Within rev-vdW-DF2, an ordered monolayer of the amine C4H11N (R-NH2 → RNH2*, R = butyl) on pristine (111) facet of Cu (3.64 molecules per nm², 1 per cell) (remark: not checked against measurements) is found to have a SAM formation energy per molecule vs the unfunctionalized surface and gas-phase precursor (negative if exothermic) of -0.87 eV, a monolayer formation energy per unit area from the uncoated surface and the gas (negative if favourable) of -3.2 eV/nm² and a bare-surface work function Φ_0 of 5.07 eV.
Within r²SCAN+rVV10 on rev-vdW-DF2 geometries, an ordered monolayer of the silanetriol C2H8O3Si (O-H* + R-Si(OH)3 → O-Si(OH)2R* + H2O, R = ethyl) on hydroxylated α-Al₂O₃(0001) (15.3 bridging OH/nm²) (3.41 molecules per nm², 2 per cell) (remark: not checked against measurements; the silanes aren't cross-linked) is found to have a SAM formation energy per molecule vs the unfunctionalized surface and gas-phase precursor (negative if exothermic) of -0.69 eV.
An ordered monolayer of the alcohol C4H10O (R-OH → RO* + H*, R = butyl, H* on a surface anion) on bare monoclinic HfO2(001) (3.79 molecules per nm², 1 per cell) was studied in r²SCAN+rVV10 on rev-vdW-DF2 geometries (remark: not checked against measurements), where its SAM formation energy per molecule vs the unfunctionalized surface and gas-phase precursor (negative if exothermic) equals -2.66 eV.
Within BEEF-vdW on rev-vdW-DF2 geometries, an ordered monolayer of the phosphonic acid C11H25O4P (R-PO(OH)2 → RPO3H* + H*, R = 11-hydroxyundecyl, H* on a surface anion) on bare anatase TiO2(101) (5.17 molecules per nm², 2 per cell) (remark: not checked against measurements; protons moved, so the layer isn't quite the equation's product) is found to have a SAM formation energy per molecule vs the unfunctionalized surface and gas-phase precursor (negative if exothermic) of -2.02 eV.
An ordered monolayer of the thiol C10H5F17S (R-SH → RS* + ½ H2, R = 1H,1H,2H,2H-perfluorodecyl) on pristine (0001) facet of Ru (3.17 molecules per nm², 2 per cell) was studied in BEEF-vdW on rev-vdW-DF2 geometries (remark: not checked against measurements), where its SAM formation energy per molecule vs the unfunctionalized surface and gas-phase precursor (negative if exothermic) equals -2.51 eV and its bare-surface work function Φ_0 equals 5.23 eV.